Calculated properties

When tetragonal La₂MgAg₃Sn₄ [P4̄m2] is calculated with r2SCAN, the magnitude of CQ(Mg) is 3.65 MHz and the maximum magnesium nuclear quadrupole resonance (NQR) frequency is 1.10 MHz.
We ran r2SCAN on orthorhombic Ca₂PdO₄ [Pbam] and found that its ratio of bulk to shear moduli (K/G) is 1.93, its longitudinal acoustic velocity is 6.66 km/s, its shear sound velocity is 3.68 km/s, its average acoustic velocity is 4.10 km/s, its Debye temperature TD is 528 K and its minimum lattice contribution to the thermal conductivity is 1.5 W/(m K).
We ran r2SCAN shifted to the HSE06 gap+SOC on orthorhombic BiSbS₃ [Pnma] and found that its computed absorption onset energy minus bandgap is 0.14 eV, its optical absorption edge at 10 μm⁻¹ (direct transitions only) is 1.97 eV, its direct absorption coefficient at 589 nm is 14 per μm and its ideal solar cell efficiency η (thickness L = 0.5 μm, direct absorption) is 28.3 %.
We ran r2SCAN+rVV10 on monoclinic C₆H₇N₃O₂ [P2₁/c] and found that its computed minimum direct band gap is 2.11 eV.
When tetragonal LaZn₂Ga₂ [I4/mmm] is calculated with r2SCAN, the unscreened free-electron (Drude) plasma energy is 5.55 eV, the minimum Drude plasma frequency over polarization directions is 4.65 eV, the lowest plasmon energy is 13.27 eV, the −Re(ε)/Im(ε) at a wavelength of 633 nm is 0.17, the percentage of solar radiation absorbed by an opaque slab is 38 % and the daylight transmittance of a 10 nm film is 20 %.
When cubic Na₂Mg₂P₃O₉N [P2₁3] is calculated with r2SCAN, the mean Bader charge on sodium atoms is 0.91 e, the mean Bader charge on magnesium atoms is 1.78 e, the mean Bader charge on phosphorus atoms is 3.80 e, the mean Bader charge on oxygen atoms is -1.62 e and the mean Bader charge on nitrogen atoms is -2.20 e.
We ran r2SCAN on trigonal Na₂LiRhH₆ [P3̄m1] and found that its energy separation ΔE to the next valence band is 0.00 eV.
We ran r2SCAN on monoclinic Pb₂NpTeO₈ [P2₁/c] and found that its me* at 8° from c is 4.7 m₀, its b-axis electron effective mass is 4.8 m₀ and its conduction-band effective mass 8° off the bc-plane normal is 40 m₀.
We ran r2SCAN on Ti6Pd5Ge [Cmmm] and found that its occupation n_3d per Ti atom is 2.8, its centre of gravity of the occupied Ti 3d states with respect to the Fermi energy is -1.84 eV, its occupation n_4d per Pd atom is 9.2, its centre of gravity of the occupied Pd 4d states with respect to the Fermi energy is -3.84 eV, its occupation n_4s per Ge atom is 1.5 and its centre of gravity of the occupied Ge 4s states with respect to the Fermi energy is -9.31 eV.
When orthorhombic FeGaAl [Pmmm] is calculated with r2SCAN, the average volume per atom is 15.4 Å^3/atom.
We ran r2SCAN on tetragonal CoGaSn [I4/mmm] and found that its occupation n_5s per Sn atom is 1.4, its centre of gravity of the occupied Sn 5s states with respect to the Fermi energy is -7.35 eV, its occupation n_5p per Sn atom is 2.5 and its centre of gravity of the occupied Sn 5p states with respect to the Fermi energy is -3.78 eV.
When tetragonal VPd₆Al [P4/mmm] is calculated with r2SCAN, the computed band-gap energy is 0.00 eV.
We ran r2SCAN on cubic CaLaMgZn [F4̄3m] and found that its occupation n_5d per La atom is 3.2, its centre of gravity of the occupied La 5d states with respect to the Fermi energy is -1.28 eV, its occupation n_4f per La atom is 0.1, its centre of gravity of the occupied La 4f states with respect to the Fermi energy is -0.56 eV, its occupation n_3d per Zn atom is 10 and its centre of gravity of the occupied Zn 3d states with respect to the Fermi energy is -6.95 eV.
When orthorhombic Rb₃SbSe₄ [Pnma] is calculated with r2SCAN+rVV10, the electron DOS mass mde is 0.54 m₀, the CB effective density of states at room temperature is 9.9e+18 cm⁻³, the energy difference between the first and second conduction bands is 0.30 eV, the hole effective mass is 4.0 m₀, the hole DOS effective mass is 4.1 m₀ and the hole effective density of states (Nv) at room temperature is 2.1e+20 cm⁻³.
We ran r2SCAN on tetragonal Li₂CaPaS₄ [I4̄m2] and found that its average volume of lithium atoms by Bader partitioning is 4.1 Å3, its average volume of calcium atoms by Bader partitioning is 12.8 Å3, its average volume of protactinium atoms by Bader partitioning is 19.9 Å3 and its average volume of sulfur atoms by Bader partitioning is 32.5 Å3.
When orthorhombic SmRhIn₂ [Cmcm] is calculated with r2SCAN, the ε1 at 633 nm is 1.5 and the ε2 at 633 nm is 17.
We ran r2SCAN on monoclinic Pd₅Ag₂Bi₂ [C2/m] and found that its absorption cross section per unit volume of a small sphere in water from 400 to 700 nm is 18 μm²/μm³ and its absorption cross section per unit volume of a small sphere in water from 700 to 1350 nm is 4.8 μm²/μm³.
When tetragonal Rh₆IrPt [P4/mmm] is calculated with r2SCAN, the L* is 92, the a* is -1, the CIELAB b* (+ yellow, − blue) is 3 and the CIELAB chroma C* is 3.
When triclinic NiBr₂F₈ [P1̄] is calculated with r2SCAN+rVV10, the shortest Br–F bond length is 1.79 Å and the shortest Ni–F bond length is 1.96 Å.
We ran r2SCAN on monoclinic Sc₄OsCl₄ [C2/c] and found that its average volume per atom is 21.9 Å^3/atom.
When C14H15ClN4O [P-1] is calculated with r2SCAN+rVV10, the shortest H–N bond length is 1.02 Å, the shortest C–H bond length is 1.08 Å, the shortest C–O bond length is 1.23 Å, the shortest C–N bond length is 1.31 Å, the C–C nearest-neighbor distance is 1.39 Å and the shortest C–Cl bond length is 1.75 Å.
We ran HSE06 on monoclinic InGaF₄ [C2/c] and found that its computed minimum direct band gap is 3.89 eV and its computed band-gap energy (incl. SOC) is 3.52 eV.
When rhombohedral As₄Te₃ [R3̄m] is calculated with r2SCAN+rVV10, the resistivity–mean free path product along the worst axis is 535 ×10⁻¹⁶ Ω m².
We ran r2SCAN on orthorhombic La₂Rh₃Ir₂B₄ [Fmmm] and found that its mean Bader charge on lanthanum atoms is 1.56 e, its mean Bader charge on rhodium atoms is -0.40 e, its mean Bader charge on iridium atoms is -0.82 e and its mean Bader charge on boron atoms is -0.07 e.
We ran r2SCAN on tetragonal TiZn [P4/mmm] and found that its L* is 76, its a* is 3, its CIELAB b* (+ yellow, − blue) is -1 and its CIELAB chroma C* is 3.
When calcite LuBO3 [R-3c] is calculated with r2SCAN, the shear modulus of elasticity is 70.4 GPa, the modulus of elasticity is 184 GPa, the Poisson's ratio is 0.31, the mass per unit volume is 6.89 g/cm^3, the K is 154 GPa and the universal anisotropy is 0.98. Measurements on LuBO3 (phase not stated) find a density of 6.9 g/cm³.
When tetragonal Ru₂HfAl [P4/mmm] is calculated with r2SCAN, the average imaginary part of the interband relative permittivity (800–2500 nm) is 10.
We ran HSE06 on monoclinic C₁₈H₁₀Cd₂N₄O₁₂ [C2/m] and found that its computed minimum direct band gap is 2.58 eV and its computed band-gap energy (incl. SOC) is 2.58 eV.
We ran r2SCAN on Ag3Te [I4/mmm] and found that its occupation n_4d per Ag atom is 9.9, its centre of gravity of the occupied Ag 4d states with respect to the Fermi energy is -5.02 eV, its occupation n_5s per Te atom is 1.9, its centre of gravity of the occupied Te 5s states with respect to the Fermi energy is -12.09 eV, its occupation n_5p per Te atom is 4.7 and its centre of gravity of the occupied Te 5p states with respect to the Fermi energy is -3.89 eV.
We ran r2SCAN on cubic CuV₂Se₄ [Fd3̄m] and found that its average volume of copper atoms by Bader partitioning is 14.6 Å3, its average volume of vanadium atoms by Bader partitioning is 10.5 Å3 and its average volume of selenium atoms by Bader partitioning is 26.3 Å3.
We ran r2SCAN on monoclinic Ba₂O(OH)₂ [C2/m] and found that its electron band mass is 0.72 m₀.
When trigonal LaY₂Bi₃ [P3̄m1] is calculated with r2SCAN+rVV10, the second-order elastic constant C11 is 101 GPa, the second-order elastic constant C12 is 29.5 GPa, the second-order elastic constant C13 is 42.7 GPa, the second-order elastic constant C33 is 88.2 GPa, the second-order elastic constant C44 is 48.5 GPa and the second-order elastic constant C14 is 18.6 GPa.